Calculated properties

1. the aqueous cleavage of the Ga-O bond of Ga(OH)2(H2O)-OZn(OH)(H2O)2 (a cluster model of an oxide of In, Ga, Zn or Sn, such as IGZO or ITO) by oxalic acid, 3 further explicit waters, etchant at 1 mol/L, a path on which the metal first binds the new group: ωB97M-V/C-PCM//B3LYP-D4 (remark: this method missed its lab check; the change with temperature is unreliable; rough, as its top isn't a saddle; the metal has fewer neighbors than in many solids, so may react far more easily than its film; the metal may hold too few waters; ωB97M-V's barriers on metals are below measured ones; forms with a further bridge, which can be much lower, were left out) log10 of the Eyring rate per bond in s⁻¹ (80 °C, 1 mol/L of etchant) 7.3
2. the aqueous cleavage of the Si-O bond of Si(OSiH3)2Cl-OSiH3 (a cluster model of SiO2) by HF, 3 further explicit waters, etchant at 1 mol/L, associative path: r²SCAN-D4/SMD//B3LYP-D4 (remark: this method missed its lab check; the change with temperature is unreliable) log10 of the Eyring rate per bond in s⁻¹ (80 °C, 1 mol/L of etchant) 3.3
3. reaction of the OH⁻ anion with Si(CH3)3–NHSiH3 (model compound for SiCN) that cleaves the Si–N linkage in water, with 3 extra explicit water molecules and 1 M etchant, via an associative route: r²SCAN-D4/SMD//B3LYP-D4 (remark: this method missed its lab check; the change with temperature is unreliable; ωB97M-V's Si-N barriers are far below those from measured etch rates) log10 of the Eyring rate per bond in s⁻¹ (80 °C, 1 mol/L of etchant) -1.6
4. aqueous-phase H3O⁺-promoted hydrolysis of the Si–N linkage in a Si(OSiH3)2(NH2)-NHSiH3 cluster representing silicon oxynitride, with 3 extra explicit water molecules and 1 M etchant, via an associative route: ωB97M-V/C-PCM//B3LYP-D4 (remark: this method missed its lab check; the change with temperature is unreliable; ωB97M-V's Si-N barriers are far below those from measured etch rates) log10 of the Eyring rate per bond in s⁻¹ (80 °C, 1 mol/L of etchant) 7.7, log10 of the Eyring rate per bond in s⁻¹ (160 °C, 1 mol/L of etchant) 6.5
5. aqueous cleavage of the Si-H bond of Si(OSiH3)3-H (a cluster model of silicon's native oxide) by F⁻ with NH4⁺, 1 M pre-complexed etchant, +3 explicit H2O, associative route: LC-ωPBE-D3(BJ)/SMD//B3LYP-D4 (remark: this method missed its lab check; the change with temperature is unreliable; B3LYP-D4 and ωB97M-V disagree, so the saddle may be misplaced) log10 of the Eyring rate per bond in s⁻¹ (80 °C, 1 mol/L of preassociated etchant) -0.9
6. aqueous cleavage of the Si-O bond of SiH3-OSiH3 (a cluster model of hydrogen silsesquioxane) by acid hydrolysis with H3O⁺, with 3 extra explicit water molecules and 1 M etchant, via an associative route: ωB97M-V/C-PCM//B3LYP-D4 (remark: this method missed its lab check; the change with temperature is unreliable; probably too high, as the hydronium must stay beside the bond) log10 of the Eyring rate per bond in s⁻¹ (80 °C, 1 mol/L of etchant) -0.6, log10 of the Eyring rate per bond in s⁻¹ (160 °C, 1 mol/L of etchant) 0.5
7. the aqueous cleavage of the Ti-N bond of Ti(OH)3-NHTi(OH)3 (a cluster model of the oxidised surface of a nitride of Ti) by two HF, 3 further explicit waters, etchant at 1 mol/L, its parts already together, a path on which the metal first binds the new group: r²SCAN-D4/SMD//B3LYP-D4 (remark: this method missed its lab check; the change with temperature is unreliable; rough, as its top isn't a saddle; the metal has fewer neighbors than in many solids, so may react far more easily than its film; the metal may hold too few waters; ωB97M-V's barriers on metals are below measured ones; forms with a further bridge, which can be much lower, were left out) log10 of the Eyring rate per bond in s⁻¹ (80 °C, 1 mol/L of preassociated etchant) 7.3
8. combined attack of HF(aq) and H3O⁺(aq) that cleaves the Si–N bond in silicon nitride modeled as the cluster Si(NH2)2(OH)-N(SiH3)2, 1 M pre-complexed etchant, +3 explicit H2O, associative route: ωB97M-V/C-PCM//B3LYP-D4 (remark: this method missed its lab check; the change with temperature is unreliable; probably overstates the barrier, as another protonated group would leave first; ωB97M-V's Si-N barriers are far below those from measured etch rates) log10 of the Eyring rate per bond in s⁻¹ (80 °C, 1 mol/L of preassociated etchant) 5.3
9. aqueous cleavage of the Si-O bond of Si(CH2SiH3)(OH)2-OSiH3 (a cluster model of a low-k film or a silane's monolayer) by H3PO4, with 3 extra explicit water molecules and 1 M etchant, via an associative route: r²SCAN-D4/SMD//B3LYP-D4 (remark: this method missed its lab check; the change with temperature is unreliable) log10 of the Eyring rate per bond in s⁻¹ (80 °C, 1 mol/L of etchant) 0.1, log10 of the Eyring rate per bond in s⁻¹ (160 °C, 1 mol/L of etchant) 0.2
10. germanium-silicon bond oxidation by an aqueous etchant of H2O2 plus NH3 in the GeH2(SiH3)-SiH3 cluster used to model SiGe, extra explicit H2O: 3, etchant: 1 M and preassociated, oxidation: multistep: LC-ωPBE-D3(BJ)/SMD//B3LYP-D4 (remark: this method missed its lab check; the change with temperature is unreliable; the vibrations don't confirm a saddle; ωB97M-V's barriers for Ge and SiGe are far above those from measured etch rates) log10 of the Eyring rate per bond in s⁻¹ (80 °C, 1 mol/L of preassociated etchant) -3.7
11. aqueous-phase attack of the HF2⁻ ion that cleaves the Si–N bond of Si(NH2)2F-NHSiH3 (a cluster representing silicon nitride), with 6 extra explicit water molecules and 1 M etchant, via an associative route: ωB97M-V/C-PCM//B3LYP-D4 (remark: this method missed its lab check; the change with temperature is unreliable; probably overstates the barrier, as another protonated group would leave first; ωB97M-V's Si-N barriers are far below those from measured etch rates) log10 of the Eyring rate per bond in s⁻¹ (80 °C, 1 mol/L of etchant) 3.2
12. aqueous cleavage of the B-O bond of B(OH)2-OH by H2O2 (keeping its O-O bond), with 3 extra explicit water molecules and 1 M etchant, via an associative route: LC-ωPBE-D3(BJ)/SMD//B3LYP-D4 (remark: this method missed its lab check; the change with temperature is unreliable) log10 of the Eyring rate per bond in s⁻¹ (80 °C, 1 mol/L of etchant) 2.3
13. wet-etch step in which aqueous HF and H3O⁺ together break the Si-N bond of SiH(NH2)2-NHSiH3 (a cluster representing high-hydrogen-content nitride or polysilazane), 1 M pre-complexed etchant, +3 explicit H2O, associative route: PBE0-D3(BJ)/SMD//B3LYP-D4 (remark: this method missed its lab check; the change with temperature is unreliable; probably overstates the barrier, as another protonated group would leave first; ωB97M-V's Si-N barriers are far below those from measured etch rates) log10 of the Eyring rate per bond in s⁻¹ (80 °C, 1 mol/L of preassociated etchant) 9.5
14. aqueous cleavage of the Si-Si bond of SiF-Si across the dimer of a nine-atom cage cut from Si(100) and capped with H (a cluster model of silicon) by F⁻, with 3 extra explicit water molecules and 1 M etchant, via an associative route: r²SCAN-D4/SMD//B3LYP-D4 (remark: this method missed its lab check; the change with temperature is unreliable) log10 of the Eyring rate per bond in s⁻¹ (80 °C, 1 mol/L of etchant) 6.4
15. the aqueous cleavage of the Si-O bond of SiH(OSiH3)2-OSiH3 (a cluster model of hydrogen silsesquioxane) by HF, 3 further explicit waters, etchant at 1 mol/L, associative path: r²SCAN-D4/SMD//B3LYP-D4 (remark: this method missed its lab check; the change with temperature is unreliable) log10 of the Eyring rate per bond in s⁻¹ (80 °C, 1 mol/L of etchant) 3.2
16. reaction of the HF2⁻ anion with Si(OSiH3)(OH)2–OH (model compound for SiO2) that cleaves the Si–O linkage in water, with 3 extra explicit water molecules and 1 M etchant, via an associative route: DLPNO-CCSD(T)/CBS//B3LYP-D4 plus ωB97M-V/SMD solvation (remark: this method missed its lab check; the change with temperature is unreliable) log10 of the Eyring rate per bond in s⁻¹ (80 °C, 1 mol/L of etchant) 2.9
17. the aqueous cleavage of the Si-N bond of Si(CH3)(OH)2-NHSiH3 (a cluster model of SiCN) by OH⁻, 3 further explicit waters, etchant at 1 mol/L, associative path: r²SCAN-D4/SMD//B3LYP-D4 (remark: this method missed its lab check; the change with temperature is unreliable; ωB97M-V's Si-N barriers are far below those from measured etch rates) log10 of the Eyring rate per bond in s⁻¹ (80 °C, 1 mol/L of etchant) 2.5
18. the aqueous oxidation of the Si-Sn bond of SiH2(OH)-SnH3 (a cluster model of SiGeSn) by HO2⁻, 3 further explicit waters, etchant at 1 mol/L, multistep oxidation: ωB97M-V/C-PCM//B3LYP-D4 (remark: this method missed its lab check; the change with temperature is unreliable) log10 of the Eyring rate per bond in s⁻¹ (80 °C, 1 mol/L of etchant) 7.2
19. aqueous cleavage of the Ti-N bond of Ti(OOH)(OH)2-NHTi(OH)3 (a cluster model of titanium nitride in peroxide) by HO2⁻ (keeping its O-O bond), explicit solvation by 3 further H2O, 1 mol dm⁻³ etchant, mechanism in which the metal first coordinates the new ligand: ωB97M-V/C-PCM//B3LYP-D4 (remark: this method missed its lab check; the change with temperature is unreliable; the metal has fewer neighbors than in many solids, so may react far more easily than its film; the metal may hold too few waters; ωB97M-V's barriers on metals are below measured ones; forms with a further bridge, which can be much lower, were left out) log10 of the Eyring rate per bond in s⁻¹ (80 °C, 1 mol/L of etchant) 7.4
20. nucleophilic cleavage by F⁻ of the Si–N bond in the Si(NH2)F2-N(SiH3)2 cluster model of Si3N4 in aqueous media, with 3 extra explicit water molecules and 1 M etchant, via an associative route: LC-ωPBE-D3(BJ)/SMD//B3LYP-D4 (remark: this method missed its lab check; the change with temperature is unreliable; probably overstates the barrier, as another protonated group would leave first; ωB97M-V's Si-N barriers are far below those from measured etch rates) log10 of the Eyring rate per bond in s⁻¹ (80 °C, 1 mol/L of etchant) 2.6
21. aqueous cleavage of the Si-O bond of Si(OH)2-O in the ring Si(OH)2O(SiH2O)4 (a cluster model of SiO2) by F⁻, with 3 extra explicit water molecules and 1 M etchant, via an associative route: LC-ωPBE-D3(BJ)/SMD//B3LYP-D4 (remark: this method missed its lab check; the change with temperature is unreliable) log10 of the Eyring rate per bond in s⁻¹ (80 °C, 1 mol/L of etchant) 1.3
22. aqueous cleavage of the Si-O bond of Si(CH3)3-OSiH3 (a cluster model of a low-k organosilicate) by HO2⁻ (keeping its O-O bond), with 3 extra explicit water molecules and 1 M etchant, via an associative route: r²SCAN-D4/SMD//B3LYP-D4 (remark: this method missed its lab check; the change with temperature is unreliable) log10 of the Eyring rate per bond in s⁻¹ (80 °C, 1 mol/L of etchant) 2.1
23. the aqueous oxidation of the Ge-Si bond of Ge(SiH3)(OH)2-SiH3 (a cluster model of SiGe) by H2O2, 6 further explicit waters, etchant at 1 mol/L, multistep oxidation: LC-ωPBE-D3(BJ)/SMD//B3LYP-D4 (remark: this method missed its lab check; the change with temperature is unreliable; ωB97M-V's barriers for Ge and SiGe are far above those from measured etch rates) log10 of the Eyring rate per bond in s⁻¹ (80 °C, 1 mol/L of etchant) -5.4
24. HCl-mediated Ga–N bond scission in the GaN model cluster Ga(OH)2(H2O)-NHGa(OH)2(H2O) in water, with 3 extra waters treated explicitly, 1 mol L⁻¹ preassembled etchant, metal first coordinates the incoming group: ωB97M-V/C-PCM//B3LYP-D4 (remark: this method missed its lab check; the change with temperature is unreliable; the metal has fewer neighbors than in many solids, so may react far more easily than its film; the metal may hold too few waters; ωB97M-V's barriers on metals are below measured ones; forms with a further bridge, which can be much lower, were left out) log10 of the Eyring rate per bond in s⁻¹ (80 °C, 1 mol/L of preassociated etchant) 7.3
25. aqueous cleavage of the B-N bond of B(OH)2-NHB(NH2)2 (a cluster model of boron nitride) by F⁻, with 3 extra explicit water molecules and 1 M etchant, via an associative route: LC-ωPBE-D3(BJ)/SMD//B3LYP-D4 (remark: this method missed its lab check; the change with temperature is unreliable) log10 of the Eyring rate per bond in s⁻¹ (80 °C, 1 mol/L of etchant) -1.0
26. aqueous acid attack by H3O⁺ on cluster-modeled low-k organosilicate (Si(OH)3-CH3) with hydrolytic Si-C bond rupture, 3 extra explicit H2O, [etchant] = 1 M, dissociative mechanism: ωB97M-V/C-PCM//B3LYP-D4 (remark: this method missed its lab check; the change with temperature is unreliable; probably too high, as the hydronium must stay beside the bond) log10 of the Eyring rate per bond in s⁻¹ (80 °C, 1 mol/L of etchant) -14.4, log10 of the Eyring rate per bond in s⁻¹ (160 °C, 1 mol/L of etchant) -11.2
27. reaction of the OH⁻ anion with Si(OH)3–NHSi(CH3)3 (model compound for SiCN) that cleaves the Si–N linkage in water, with 3 extra explicit water molecules and 1 M etchant, via an associative route: ωB97M-V/C-PCM//B3LYP-D4 (remark: this method missed its lab check; the change with temperature is unreliable; ωB97M-V's Si-N barriers are far below those from measured etch rates) log10 of the Eyring rate per bond in s⁻¹ (80 °C, 1 mol/L of etchant) 2.8
28. aqueous cleavage of the Si-O bond of Si(OSi(OH)3)2F-OSi(OH)3 (a cluster model of SiO2) by OH⁻, with 3 extra explicit water molecules and 1 M etchant, via an associative route: LC-ωPBE-D3(BJ)/SMD//B3LYP-D4 (remark: this method missed its lab check; the change with temperature is unreliable) log10 of the Eyring rate per bond in s⁻¹ (80 °C, 1 mol/L of etchant) 4.7
29. Zr-N bond breaking by aqueous HF etchant on surface-oxidized Zr nitride (surface cluster model Zr(OH)3-NH2), explicit solvation by 3 further H2O, 1 mol dm⁻³ etchant, mechanism in which the metal first coordinates the new ligand: DLPNO-CCSD(T)/CBS//B3LYP-D4 plus ωB97M-V/SMD solvation (remark: this method missed its lab check; the change with temperature is unreliable; the metal has fewer neighbors than in many solids, so may react far more easily than its film; the metal may hold too few waters; ωB97M-V's barriers on metals are below measured ones) log10 of the Eyring rate per bond in s⁻¹ (80 °C, 1 mol/L of etchant) 5.1
30. cleavage of the P–O bond in PH(O)(OCH2CH3)-OCH2CH3 by aqueous OH⁻, with 3 extra explicit water molecules and 1 M etchant, via an associative route: ωB97M-V/C-PCM//B3LYP-D4 (remark: this method missed its lab check; the change with temperature is unreliable) log10 of the Eyring rate per bond in s⁻¹ (80 °C, 1 mol/L of etchant) 1.5
31. Si-Si scission by H2F3⁻(aq) (Si model cluster: Si(SiH3)2(OH)-SiH3), with 3 extra explicit water molecules and 1 M etchant, via an associative route: ωB97M-V/C-PCM//B3LYP-D4 (remark: this method missed its lab check; the change with temperature is unreliable) log10 of the Eyring rate per bond in s⁻¹ (80 °C, 1 mol/L of etchant) -0.9
32. Ge–Si bond-breaking reaction with two HF in aqueous etching of SiGe, modeled by the GeH2(SiH3)-SiH3 cluster, 3 extra explicit H2O, [preassociated etchant] = 1 M, direct route, no adduct: LC-ωPBE-D3(BJ)/SMD//B3LYP-D4 (remark: this method missed its lab check; the change with temperature is unreliable; ωB97M-V's barriers for Ge and SiGe are far above those from measured etch rates) log10 of the Eyring rate per bond in s⁻¹ (80 °C, 1 mol/L of preassociated etchant) -16.3